DFT results

formula & symmetry & system & functional & average nearest-neighbour interatomic distance [Å] & height difference between the highest and lowest nuclei in the film [Å] & shortest interatomic distance [Å] \\
\hline
MoN & P63/mmc & (10-10) surface, 5.0 Å film & GGA-PBE & 2.077 & 3.873 & 2.062 \\
Ti$_{2}$SnGeO$_{8}$(001) slab & Immm, no. 71 & 9.8 Å film & GGA-PBEsol & 1.889 & 8.956 & 1.815 \\